First-principles data

According to LAK on r2SCAN geometries, a Ga atom (bonded to 4 O at 1.81 to 1.90 Å) in InGaZnO4 quenched into the amorphous state at 270 K ps⁻¹ (defect-free, quenched sample 1) (remark: such values missed their lab check; a learned potential made the glass) has a nuclear quadrupole coupling constant C_Q of ⁷¹Ga of 18.2 MHz.